Calculated properties

aqueous cleavage of the Sn-O bond of Sn(OH)3-OGa(OH)2(H2O) (a cluster model of an oxide of In, Ga, Zn or Sn, such as IGZO or ITO) by H2O2 (keeping its O-O bond), with 3 extra explicit water molecules and 1 M etchant, route where the new group first attaches to the metal; B3LYP-D4/C-PCM (remark: this method missed its lab check; the metal has fewer neighbors than in many solids, so may react far more easily than its film; the metal may hold too few waters; ωB97M-V's barriers on metals are below measured ones; forms with a further bridge, which can be much lower, were left out); Gibbs free energy increase at 25 °C between the two points that define the ωB97M-V barrier: 41.5 kJ mol⁻¹